Computed values

a free-standing (001) film of 3 cation layers cut from polar orthorhombic (Pca21) ZrO2 (polar axis c, with 1 × (OH⁻ added on the positive face and H⁺ added on the negative face) per 27 Å² cell) was studied in r2SCAN+rVV10 (remark: not checked against measurements), where its ratio of mid-film to bulk polar displacement along the bulk polar direction equals 114 %, its absolute in-plane polar displacement of the cations with respect to the anions at mid-film equals 0.028 angstrom and its surface-normal component of the polar displacement at mid-thickness (cations vs. anions, toward the positive face) equals 0.330 angstrom.